Calculated properties

arsenopyrite-type cobalt diantimonide, biaxially strained by +1% in the (001) plane by PET-OMat-S (machine-learned potential) → volume 20.7 Å³/atom
ordered Ba0.5Sr0.5P2O6 [No. 10] by DFT-PBEsol → volume 11.4 Å³/atom